We ran RPBE//rev-vdW-DF2 on the reaction SiH2SiH2* → 2 SiH2* on Si-terminated TaSi2(10-12) (remark: an adsorbate has partly split) and found that its intrinsic activation energy of the surface step, from the adsorbed reactant is 0.31 eV. When a Cl atom (bonded to Si, and to Ru of the surface; one of 3 alike) of intact adsorbed SiHCl3 on clean Ru(0001) surface (θ = 0.99 nm⁻²) is calculated with RPBE ΔSCF on r²SCAN+rVV10 geometries (remark: its lab check passed, but had no case like this; at best metastable, as a reacted form is lower), the binding energy Eb of the chlorine 2p3/2 level with respect to the Fermi energy after calibration to one experimental line is 200.65 eV. When the band of the antisymmetric deformation of CH3 bonded to N (mixed with the antisymmetric deformation of CH3 bonded to C; 6 modes per cell) at the reacting site after the step N-H* + Hf(NEtMe)4 → N-Hf(NEtMe)3* + HNEtMe on SiO2(101) (α-cristobalite, 4.9 NH2/nm²) (simulation cell of 1.6 nm²) is calculated with r²SCAN+rVV10 (remark: such values missed their lab check in r2SCAN+rVV10; one of several forms of this termination; the product may have lower forms), the min. harmonic freq. in the band is 1459 cm⁻¹, the highest harmonic frequency in the band is 1497 cm⁻¹, the harmonic frequency ω seen with the IR field perpendicular to the surface plane is 1475 cm⁻¹ and the harmonic IR band position for light polarized parallel to the surface is 1482 cm⁻¹. When polar orthorhombic (Pca21) ZrO2 with Se on 6.25% of the anion sites (0 GPa, relaxed Zr32O60Se4 supercell, single domain, 1-axis on the long axis, 3-axis on the polarization vector as defined from cubic fluorite) is calculated with r2SCAN meta-GGA (remark: not checked against measurements), the C44 is 49 GPa, the C55 is 70 GPa and the C66 is 96 GPa. When the reaction C3H9OSi* + H2 → C3H10OSi + H* at a full inhibitor layer of hexamethyldisilazane (bound by SiMe3(NHSiMe3) + H* → SiC3H9* + SiC3H11N; 2.7 per nm²) on amorphous Al2O3 with 7.2 OH per nm² (1.11 nm² cell) is calculated with r²SCAN+rVV10 (remark: one patch of a glass that a learned potential made; the slab has a lower form), the newly formed H-Al bond length in the product is 1.69 Å. We ran r2SCAN meta-GGA on a Zn atom (neighbours O at 1.91, 1.97, 2.02 and 2.15 Å; nearest metal Ga at 2.80 Å; 4.22 Å from the defect) at an O vacancy holding one H (charge 0; as H on metal; the missing O was bonded to 2 Ga and 1 Zn; nearest metals Ga at 1.9 Å, Zn at 2.5 Å, Ga at 2.9 Å, Ga at 3.0 Å and In at 3.6 Å) in amorphous InGaZnO4 (remark: not checked against measurements; a learned potential made the glass; the isotropic part lacks core polarization; this form is never the stable one in HSE06) and found that its isotropic ⁶⁷Zn hyperfine coupling constant is 17.4 MHz, its principal ⁶⁷Zn HFCC (smallest in magnitude) is 9.5 MHz, its ⁶⁷Zn hyperfine coupling Ayy (intermediate-magnitude principal value) is 16.8 MHz and its largest-magnitude principal component of the zinc-67 hyperfine interaction is 25.8 MHz. When Dy-doped monoclinic ZrO2 (P21/c) with Dy on 6.25% of cation sites and charge-compensating vacancies on 1.56% of O sites (zero stress, one Zr30Dy2O63 special quasirandom structure (SQS)) is calculated with HSE06 hybrid DFT, the one third of the trace of the static dielectric tensor at fixed strain is 19.0, the minimum principal static dielectric constant (clamped, constant strain) is 16.5, the middle eigenvalue of the static dielectric tensor at fixed strain is 19.5 and the ε_max^S (static, largest principal value) is 21.1. When charge-compensated Al/Sc co-doped polar orthorhombic HfO2 (Pca2_1) with Al on 6.25% and Sc on 6.25% of cation sites and vacancies on 3.12% of O sites (zero stress, one Hf28Al2Sc2O62 special quasirandom structure (SQS)) is calculated with DFT-LDA (remark: not checked against measurements), the cell length a is 5.128 Å, the b-axis length is 4.980 Å and the lattice parameter c is 4.995 Å. When a two-atom system of uncharged Ba and Tl in free space (pair potential normalized to the Coulomb repulsion of the bare nuclei, lowest electronic state obtained) is calculated with scalar-relativistic r²SCAN (remark: not checked against measurements; lacks spin-orbit coupling, which matters here), the screening function at an interatomic distance of 1.2 Å is 0.00296, the screening function at an interatomic distance of 1.3 Å is 0.00216, the screening function at an interatomic distance of 1.4 Å is 0.00160, the screening function at an interatomic distance of 1.5 Å is 0.00119, the screening function at an interatomic distance of 1.6 Å is 0.000887 and the screening function at an interatomic distance of 1.8 Å is 0.000493. We ran LAK on r²SCAN geometries on an O atom (neighbours Zn at 1.96 Å (which has 4 O), Zn at 2.02 Å (4 O), In at 2.26 Å (5 O), In at 2.27 Å (6 O); 2.52 Å from the defect) at an O vacancy (charge +2; the missing O was bonded to 2 In and 1 Zn; nearest metals In at 2.1 Å, Zn at 2.2 Å, In at 2.3 Å, Zn at 2.9 Å and In at 2.9 Å) in a-In-Zn-O (cation ratio In:Zn = 1:1) (remark: such values missed their lab check; a learned potential made the glass) and found that its ¹⁷O quadrupole coupling C_Q (eQV_zz/h) is -2.60 MHz and its EFG asymmetry parameter η is 0.43. When the gas-phase ion-pair formation e⁻ + Se(NH2)(NEtMe) → Se(NEtMe)⁺ + NH2⁻ + e⁻ is calculated with ωB97M-V//ωB97X-D3(BJ) (remark: not checked against measurements), the 0 K thermochemical threshold energy is 9.16 eV. We ran PBEsol on HSE06 geometries on a phosphorus–gallium divacancy (v_{P}–v_{Ga}) in gallium monophosphide (charge -3, spin 1/2, about Cs symmetry, nucleus: P with 4 Ga at 2.36 to 2.37 Å, 6.03 Å from the atom with the most spin, mean of 2 alike) and found that its spin-up minus spin-down electron count in the atom's Voronoi cell is 0.018 electrons. We ran B2GP-PLYP-D3(BJ)//ωB97X-D3(BJ) on the gas-phase dissociative electron attachment e⁻ + GaMe2Et → GaMeEt + CH3⁻ (remark: not checked against measurements) and found that its 0 K thermochemical threshold energy is 3.20 eV. When polar orthorhombic (Pca21) HfO2 with Ti on 18.8% of the cation sites (unstressed, one Hf26Ti6O64 special quasi-random structure, single-domain, long axis labelled 1, positive 3 along the polarization relative to the fluorite parent phase) is calculated with HSE06 hybrid DFT (remark: not checked against measurements), the C11 is 70 GPa, the C22 is 348 GPa, the C33 is 334 GPa, the C23 is 91 GPa, the C13 is -26 GPa and the C12 is 27 GPa. We ran collision-limit rate theory on PW6B95-D3(BJ)//ωB97X-D3(BJ) on the gas-phase ligand exchange Ni(CH2CHCH2)Cp + AlI3 → NiCpI + Al(CH2CHCH2)I2 (remark: not checked against measurements; no saddle was found, and the real rate may be far lower; needs a change of spin, so may be far slower) and found that its upper limit of log10 of the reaction rate constant in cm³ per molecule per second (S = 1 pathway, 100 °C, P → ∞) is -11.8, its upper limit of log10 of the reaction rate constant in cm³ per molecule per second (S = 1 pathway, 200 °C, P → ∞) is -11.0, its upper limit of log10 of the reaction rate constant in cm³ per molecule per second (S = 1 pathway, 300 °C, P → ∞) is -10.5 and its upper limit of log10 of the reaction rate constant in cm³ per molecule per second (S = 1 pathway, 400 °C, P → ∞) is -10.2. When thermal atomic layer deposition of Ir by sequential exposure of Ir(111) to (η⁵-C₅H₅)Ir(η⁴-C₄H₆) and O2 (doses: 10 Pa for 2 s then 100 Pa for 10 s, with 5 s purges) is calculated with a mean-field microkinetic model on optB88-vdW//rev-vdW-DF2 (worse than guessing on published processes) (remark: this model missed its lab check; the model has no sink for the precursor's carbon, so any that stays limits growth; no growth of Ir, with solid C favoured; that may be false, as this functional puts deposition too far uphill), the net Ir atom uptake per ALD cycle at 100 °C is 0.00 atoms/nm² and the net Ir atom uptake per ALD cycle at 200 °C is 0.00 atoms/nm². When the gas-phase reaction InH2(SMe) → InH + MeSH is calculated with ωB97M-V//PBE0-D3(BJ) (remark: not checked against measurements), the ΔH^‡(298 K), single step is 195.5 kJ mol⁻¹, the activation Gibbs energy ΔG‡ at 298 K and 1 bar for a single step is 196 kJ mol⁻¹, the activation Gibbs energy ΔG‡ at 500 K and 1 bar for a single step is 196 kJ mol⁻¹ and the activation Gibbs energy ΔG‡ at 700 K and 1 bar for a single step is 197 kJ mol⁻¹. When a Ba atom occupying a Si lattice site in 4H-carborundum (4H, Si(k) site, q = -2, free-carrier scattering neglected, directionally averaged) is calculated with r²SCAN + T-matrix and Boltzmann transport (remark: this method missed its lab check on dopants that give free carriers; the defect's scattering is probably a little low), the phononic thermal conductivity at room temperature with 1 × 10¹⁷ defects per cubic centimeter is 425 W/m-K, the phononic thermal conductivity at room temperature with 1 × 10¹⁸ defects per cubic centimeter is 399 W/m-K, the lattice thermal conductivity (LTC) with 1 × 10^19 defects/cm^3 at room temperature is 295 W/m-K and the κL at room temperature with 1 × 10²⁰ defects/cm³ is 125 W/m-K. We ran LAK on r²SCAN geometries on an O atom (bonded to 3 In at 2.07 to 2.15 Å) in amorphous In2O3 (melt-quench model no. 4, without defects) (remark: such values missed their lab check; a learned potential made the glass) and found that its ¹⁷O quadrupole coupling C_Q (eQV_zz/h) is 4.48 MHz. We ran transition-state theory on HSE06-D3(BJ)//r²SCAN+rVV10 on the reaction [C4H10O3Si]H* + Ru(EtCp)2 → [C4H10O3Si]Ru(EtCp)* + EtCpH (Ru(EtCp)2 = bis(ethylcyclopentadienyl)ruthenium) at a full inhibitor layer of butyltrihydroxysilane (bound by Si(nBu)(OH)3 + NH2* → SiC4H11O3* + NH3; 3.4 per nm²), less one molecule per cell, on a-Si3N4 with an areal density of 4.3 per nm² for NH2 and 4.3 per nm² for NH (1.16 nm² slab cell, gas phase at 10 Pa) (remark: not checked against measurements; its edge-sharing tetrahedra may be unusually reactive; one patch of a glass that a learned potential made; the product can fall back, so it assumes a further step that takes 1 s; the reference layer relaxed to a lower form; the slab has a lower form; with estimated vibrations) and found that its lg(r_net / s⁻¹) per site, competing pathways excluded, T = 150 °C is -20.0, its lg(r_net / s⁻¹) per site, competing pathways excluded, T = 250 °C is -15.6 and its lg(r_net / s⁻¹) per site, competing pathways excluded, T = 350 °C is -12.5. We ran optB88-vdW//rev-vdW-DF2 on the reaction Al(iPr-amd)Cl* → AlCl* + iPr-amd* on Al/Ni-terminated NiAl(110) (iPr-amd: N,N'-diisopropylacetamidinate) (remark: the same calculation in rev-vdW-DF2 missed its lab check; the saddle has no imaginary mode on a rigid slab; DFT didn't follow the whole path) and found that its intrinsic activation energy of the surface step, from the adsorbed reactant is 1.05 eV. We ran harmonic transition-state theory on rev-vdW-DF2 on the reaction Sc(CH3C(O)CHC(CH2)O)* → Sc* + CH3C(O)CHC(CH2)O* on Al/Sc-terminated Al3Sc(111) (remark: this method missed its lab check on barriers; the saddle has no imaginary mode on a rigid slab; DFT didn't follow the whole path) and found that its log10 of the forward rate constant in s⁻¹ at 200 °C is -7.9, its log10 of the forward rate constant in s⁻¹ at 300 °C is -4.3, its log10 of the forward rate constant in s⁻¹ at 400 °C is -1.9 and its log10 of the site-normalized backward rate constant in s⁻¹ at unit coverages, 300 °C is 7.3. We ran r2SCAN meta-GGA on an In atom (neighbours O at 2.12, 2.14, 2.14, 2.14, 2.33 and 2.41 Å; nearest metal In at 3.20 Å; 3.32 Å from the defect) at interstitial H (charge 0; as H on metal; nearest metals Zn at 1.9 Å, In at 2.1 Å, In at 2.4 Å, Zn at 2.8 Å and In at 3.3 Å) in amorphous oxide with a metal composition of In:Ga:Zn = 3:1:2 (remark: a learned potential made the glass; the structure isn't a minimum in HSE06; this method's Ga and In couplings were 30 to 70% too small in two measured radicals; the isotropic part lacks core polarization; this form is never the stable one in HSE06) and found that its ¹¹⁵In isotropic hyperfine coupling constant is -44.4 MHz, its smallest-magnitude principal value of the ¹¹⁵In hyperfine tensor is -43.7 MHz, its A_mid(¹¹⁵In) (hyperfine principal value of intermediate magnitude) is -44.4 MHz and its principal value of A(¹¹⁵In) with the largest magnitude is -45.1 MHz. When the abstraction Al(CH3)2Cl(g) + H(g) → Al(CH2)(CH3)Cl(g) + H2(g) is calculated with ωB97M-V//ωB97X-D3(BJ) (remark: this method missed its lab check on activation energies), the H(TS) − H(separated reactants) at 298 K on the doublet (S = 1/2) surface is 32.1 kJ mol⁻¹.